DFT results

We ran r²SCAN+rVV10//rev-vdW-DF2 on NH2N(a) → NHN(a) + H(a) on the Cu(111) facet (remark: not checked against measurements) and found that its energy of reaction with all species adsorbed separately is 0.44 eV.
We ran PBEsol on O interstitial in a TiN(001)/amorphous Al2O3/TiN(001) stack with 5.2 additional O per nm² (1.7 Å from the outermost atomic plane of the electrode at interface 1, 8.6×10¹³ cm⁻²) (remark: one site in one model; the defect moves or rebonds away from this site; includes another atom's leaving its site; includes a wider rearrangement of the stack; only its sign was checked against measurements) and found that its Δφbn (positive if EWF rises) is -0.45 eV.